Compound & Symmetry & Case & Method & Remark & Result \\
\hline
B4 zinc(II) oxide & - & As substitutional on O, charge +1, spin 1, about C1 symmetry, nucleus: Zn with 3 O at 1.93 to 1.94 Å and 1 As at 2.47 Å, 2.47 Å from the atom with the most spin & r2SCAN on HSE06 geometries & the isotropic part lacks core polarization & a$_{iso}$(⁶⁷Zn) -12.7 MHz; ⁶⁷Zn anisotropic hyperfine constant b (A∥ = a + 2b) 4.28 MHz \\
grain-boundary diffusion of Cu along the (11$\bar{2}$3)[1$\bar{1}$00] symmetric tilt boundary of hcp Ru & - & - & PBEsol & the same calculation in r2SCAN missed its lab check & activation energy for migration of the Cu–vacancy pair on Ru sites along [1$\bar{1}$00] 1.27 eV; activation energy for migration of the Cu–vacancy pair on Ru sites along [11$\bar{2}$$\bar{2}$] 1.33 eV; migration energy of the Cu interstitial or interstitialcy along [1$\bar{1}$00] 0.53 eV; migration energy of the Cu interstitial or interstitialcy along [11$\bar{2}$$\bar{2}$] 1.34 eV \\
vacuum-separated HfO$_2$ (100) slab containing 6 cation planes and constructed from the nonpolar orthorhombic structure (space group Pbcn) & - & 1 adsorbed H$_2$O per face per 30 Å² surface unit cell, indices based on a 4.9 × 5.7 × 5.2 Å unit cell & r2SCAN on r2SCAN+rVV10 geometries & not checked against measurements & energy measured from the monoclinic (P21/c) bulk and a reservoir of free H$_2$O at 0 K 390.0 meV per cation; E(parent bulk) − E(monoclinic P21/c bulk) 92.7 meV per cation \\
an N vacancy near the interface of Al2O3 on GaN(0001) & - & 3.5 Å into the GaN from interface 2, the N face, (000-1), of GaN against Al2O3, at a site bonded to 4 Ga, Fermi level at the VBM of GaN, against N2 molecules & HISS & one site in one model; not converged with the cell's size; not checked against measurements & formation energy for a defect charge of +3 -1.35 eV \\
wurtzite AlN & P63mc & Si on N's site, net spin 3 μB at charge +2 and 2 μB at charge +1 & HISS + one-dimensional multiphonon theory with HSE06 coupling & the spin is unsure; such values missed their lab check badly, and real capture can be far faster & direct MPE hole capture cross section at 300 K (initial charge +1) 4.8e-24 cm² \\
(0001) face of beta-Si$_3$N$_4$ carrying 6.0 NH$_2$ and 6.0 NH groups per square nanometer & - & etch step (*N)2(*NH)Si(OH) + H2O(g) → (*N)2Si(OH)2···*NH2 (H2O adding across the Si-N back bond (to *NH), with a neighbouring group of the surface as the proton's relay), 1.50 nm² slab model & transition-state theory on r2SCAN+rVV10 & this method missed its lab check on barriers & log10 of the reaction rate per free site in s⁻¹ from the gas phase at 1 Torr and 25 °C -24.2; log10 of the reaction rate per free site in s⁻¹ from the gas phase at 1 Torr and 250 °C -13.3; log10 of the reaction rate per free site in s⁻¹ from the gas phase at 1 Torr and 600 °C -7.5; common logarithm of the rate coefficient in s⁻¹ for crossing the barrier from the adsorbed state at 25 °C -22.8; common logarithm of the rate coefficient in s⁻¹ for crossing the barrier from the adsorbed state at 250 °C -8.4; common logarithm of the rate coefficient in s⁻¹ for crossing the barrier from the adsorbed state at 600 °C -0.8 \\
ZrCp2Me2 adsorbed on α-cristobalite SiO2(101) with 4.9 single silanols per nm² & - & molecular adsorption, coverage 0.61 nm⁻² & r2SCAN+rVV10 & - & net atoms-in-molecules (Bader) charge on the adsorbate 0.03 e; adsorbate-induced shift of the vacuum level -0.04 eV \\
OH-terminated amorphous Al$_2$O$_3$ (7.2 OH nm⁻²) & - & Cl atom (bonded to Hf; accepting an H bond from O) of intact adsorbed HfCp2Cl2, coverage 0.90 × 10¹⁴ cm⁻² & r2SCAN+rVV10 & one small patch, and a learned potential made the glass; the surface is metastable, as it has a lower form & length of the Cl–Hf bond 2.59 angstrom; r(H···A) as hydrogen-bond acceptor from O–H 2.16 angstrom; z − z(top heavy atom of the adsorbate-free surface) 1.6 angstrom \\
amorphous ternary oxide containing indium and zinc in a mole ratio of 1 to 3 & - & Zn atom (neighbours O at 1.93, 2.00, 2.03 and 2.08 Å; nearest metal Zn at 2.78 Å; 2.78 Å from the defect) at interstitial H (charge +1; as a hydroxyl; nearest metals Zn at 2.3 Å, In at 2.5 Å, Zn at 2.7 Å, Zn at 2.7 Å and Zn at 2.8 Å) & r²SCAN & not checked against measurements; a learned potential made the glass; includes a lasting rearrangement of the glass; without the cell's charged background, about 0.2 eV higher per unit of positive charge; with the core hole its sign may differ & initial-state contribution to the Zn 1s binding energy shift from the average over Zn atoms in the defect-free film -0.06 eV; initial-state Zn 1s core-level shift (CLS) from the same atom's binding energy in the pristine structure -0.29 eV \\
free-standing h-BN monolayer with an Br adatom & - & - & rev-vdW-DF2 & - & stable defect charge q (E$_F$ = midgap) -1 e \\
InGaZnO$_4$ in a low-density amorphous state at 5.53 g/cm³ & - & O atom (bonded to 1 In, 1 Ga and 1 Zn; to 1 In, 1 Ga and 2 Zn without the defect; 3.48 Å from the defect) at interstitial H (charge +1; as a hydroxyl; nearest metals Ga at 2.5 Å, In at 2.7 Å, In at 2.7 Å, In at 2.8 Å and Zn at 3.1 Å) & HSE06 on r2SCAN geometries & such values missed their lab check; a learned potential made the glass; the sign means little, as η is near 1 & ¹⁷O quadrupole coupling constant (C_Q) 3.76 MHz \\
the gas-phase reaction Mo(cyclo[CH2CHCHCHCHCHCH])(CO)2 + SiF(OH)(OSiH3)2 → MoH(cyclo[CH2CHCHCHCHCHCH])(OSiF(OSiH3)2)(CO)2 & - & second reactant: a molecular model of a silanol beside a fluoride; surface modeled: silica & transition-state theory with Eckart tunneling on PBE0-D3(BJ)//ωB97X-D3(BJ) & not checked against measurements; overstated, as the saddle lies below the reactants & log₁₀ of the rate coefficient in cm³ molecule⁻¹ s⁻¹ at 100 °C in the high-pressure limit -15.3; log₁₀ of the rate coefficient in cm³ molecule⁻¹ s⁻¹ at 200 °C in the high-pressure limit -15.8; log₁₀ of the rate coefficient in cm³ molecule⁻¹ s⁻¹ at 300 °C in the high-pressure limit -16.1; log₁₀ of the rate coefficient in cm³ molecule⁻¹ s⁻¹ at 400 °C in the high-pressure limit -16.3 \\
amorphous oxide of indium, gallium and zinc, metal atomic ratio 3:1:1 & - & - & r²SCAN & a learned potential made the glass & average CN of O 3.59 \\
zirconium (Zr) & No. 194 & Ru$_{i}$ migration & RPBE on r2SCAN geometries & not checked against measurements; activation energies built on it missed their lab check & activation energy for migration in three dimensions 0.30 eV \\
surface reaction AlH(CH$_3$)$_2$* + IrF$_6$* ⟶ AlH(CH$_3$)$_2$F* + IrF$_5$* on the Al/Ir-terminated IrAl(110) slab & - & - & r2SCAN+rVV10//rev-vdW-DF2 & the same calculation in rev-vdW-DF2 missed its lab check; a bond is so stretched that an adsorbate may be little more than its pieces; the surface itself rearranges; the barrier may be far too high, as the path may not begin at the reactant's lowest pose; the saddle is mainly another motion than the bond's breaking; further bonds break past the saddle & energy barrier measured from the isolated adsorbed reactants 0.75 eV \\
SiF/Mo(111) adsorption system & - & - & r2SCAN+rVV10//rev-vdW-DF2 & the same calculation in rev-vdW-DF2 missed its lab check; some starts fell apart, so it may be short-lived & reaction energy to form it from the gases HF, SiH$_4$ and H$_2$ -3.10 eV \\
non-crystalline In–Ga–Zn oxide with [In]:[Ga]:[Zn] = 2:1:2 & - & In atom (bonded to 6 O at 2.12 to 2.26 Å), non-defective cell, melt-quench realization 3 & r2SCAN with semicore states & such values missed their lab check, which had only other elements; a learned potential made the glass & ¹¹⁵In NMR quadrupolar coupling parameter C_Q -100 MHz \\
monoclinic HfO2(010) between Mo(110) electrodes with 5.6 more O per nm² & - & mean line of the regular Mo atoms inside the electrode in a stack & PBEsol ΔSCF on r2SCAN geometries & one small model of the interface & molybdenum 3d5/2 photoelectron binding energy E$_b$ below the Fermi level, calibrated to one experimental reference line 228.18 eV \\
gas-phase ion-pair formation e⁻ + Sn(O)Me → SnO⁻ + CH3⁺ + e⁻ & - & - & ωB97M-V//ωB97X-D3(BJ) & not checked against measurements & thermochemical reaction threshold ΔE(0 K) 9.72 eV \\
Zn-substituted SrTiO$_3$ perovskite (1 Zn replacing Ti, 1 O vacancy, 4-f.u. cell) & - & zero-stress geometry with Cm symmetry, lowest-energy atomic arrangement found, axes chosen so that a$_{pc}$ ≤ b$_{pc}$ ≤ c$_{pc}$ & PBEsol & not checked against measurements; the cell is polar, so this may be a frozen ferroelectric's response; omits the quantum motion that keeps real SrTiO3 non-polar; includes local shifts around the defects & ionic polarisation (point-charge model, formal valences) 20.1 μC cm⁻² \\
β-ZrF$_4$(100) + 1 ZrF$_4$ unit & - & ligand transfer F* + Hacac → acac* + HF, which hands acac to the added Zr atom (originally bonded to 6 F), A = 1.54 nm² per surface cell & HSE06-D3(BJ)//r2SCAN+rVV10 & r2SCAN+rVV10 missed its lab check on barriers; a higher saddle may lie on the way; a lower path may exist; a surface atom is also pulled from its site; the barrier may be largely the molecule's release from another site; the saddle may be that of another motion & ΔE‡ relative to the adsorbed state 0.46 eV; TS energy relative to separated reactants -1.03 eV; reverse barrier from the adsorbed products 0.31 eV; overall barrier including desorption (largest rise from any state to a later one) 0.74 eV \\
La_Hf at the 180° domain wall on (010) in polar orthorhombic Hf$_{0.5}$Zr$_{0.5}$O$_2$ (space group Pca2_1) & - & with the tetragonal pattern kept and the polar layers in register, cations ordered in planes that alternate along c, at -2% biaxial strain across the polar axis, charge -1, defect at (0, 0, 0) of the non-polar parent's cell, one defect per 53 Å² of wall & r2SCAN on r2SCAN+rVV10 geometries & not checked against measurements; the periodic cell distorts the wall's potential step; uncorrected for its images' field, which can attract the wall & absolute energy difference between the two domains 0.017 eV \\
Ge dangling-bond defect of the Ge_2O≡Ge type near the interface of GeO$_2$ on Ge(001) & - & 0.9 Å into the Ge from interface 1, total charge 0, reaction: Ge-H + H2O → Ge-OH + H2 & RPBE & one path at one site in one model; an end point may not be fully relaxed; the products have a lower arrangement; not checked against measurements & E$_{final}$ − [E(isolated neutral passivated site) + E(H$_2$O, gas)] 1.29 eV \\
CoH(PF$_3$)$_3$(ads) → CoH(PF$_3$)$_2$(ads) + PF$_3$(ads) on CoSi$_2$(111) with Si termination & - & - & r2SCAN+rVV10//rev-vdW-DF2 & the same calculation in rev-vdW-DF2 missed its lab check & activation energy (E$_a$) relative to the adsorbed reactant state 1.03 eV \\
free-standing (101) slab of polar orthorhombic (Pca21) Hf$_{0.5}$Zr$_{0.5}$O$_2$ with 8 cation layers & - & polar axis [001], Hf planes alternating with Zr planes, adsorbed F⁻ (positive face) and F on O sites (negative face), each at a coverage of 2 per 37 Å² & r2SCAN+rVV10 & not checked against measurements & E(parent bulk) − E(monoclinic P21/c bulk) 38.7 meV per cation \\
Pca2_1 HfO$_2$ with 12.5 cat.% Al clustered on adjacent cation sites and compensating V_O on 3.12% of O sites & - & stress-free Hf$_{28}$Al$_4$O$_{62}$ supercell, uniform ferroelectric switching through the tetragonal phase & PBEsol & the same calculation in r2SCAN+rVV10 missed its lab check; the tetragonal structure is distorted; real films switch at far lower fields & intrinsic coercive field for forward switching, from the steepest slope of the energy path 33.6 MV/cm; backward intrinsic coercive field (maximum-slope estimate from the switching path) 23.4 MV/cm \\
a shorted capacitor of tetragonal (P4mm) KNbO3 (001) between TiC(001) electrodes & - & 16 cation planes thick, ending in NbO2 below and KO above, rock-salt TiC strained to fit the film, abrupt single-domain model, polarized away from the top interface & r2SCAN+rVV10 & not checked against measurements & average out-of-plane polar cation–anion displacement in the bulk 0.14 angstrom \\
porous OSG (SiCOH) network of composition Si$_{27}$C$_{18}$O$_{45}$H$_{54}$ with three Si atoms for every two methyl groups & - & reaction Si-CH3 + H2O → Si-OH + CH4 of one molecule with one Si-CH3 bond, 3 typical bonds, averaged & r2SCAN+rVV10 & barely checked against measurements; the glass is a bond-switching model; probably about 0.2 eV too low, to judge by coupled cluster on molecules & E$_{TS}$ (vs. free gas + empty glass) 1.82 eV; E$_{TS}$ − E(lowest state of the molecule beside the bond) 2.22 eV \\
polar o-phase HfO$_2$ with Zr on 50% of cation sites, the dopants occupying neighbouring cation planes one after another, perpendicular to the Pca2_1 c axis & - & no applied stress, Hf$_{16}$Zr$_{16}$O$_{64}$ supercell, polarity inversion in 32 f.u. via the lowest-energy unconstrained route found & r2SCAN+rVV10 & not checked against measurements & polarisation switching barrier 56.7 meV per formula unit \\
wz-ZnO with Si and compensating vacancies on 2.08% and 2.08% of the cation lattice sites, respectively & - & zero external stress, random alloy modelled by one Zn$_{46}$SiO$_{48}$ SQS & PBEsol & not checked against measurements & ε$_{11}$^S (static, ⊥ c) 10.17; static dielectric constant parallel to c at constant strain, ε$_∥$^S 11.12 \\
amorphous In-Ga-Zn oxide (In:Ga:Zn = 2:2:1) & - & Zn atom (bonded to 4 O at 1.87 to 2.03 Å), defect-free, quenched sample 1 & r²SCAN & such values missed their lab check; a learned potential made the glass & nuclear quadrupole coupling constant C_Q of ⁶⁷Zn -28.9 MHz; quadrupolar asymmetry 0.63 \\
gaseous InH3(py) & - & name: trihydrido(pyridine)indium & ωB97X-D3(BJ) & - & zero-point vibrational energy (ZPVE) 2.986 eV \\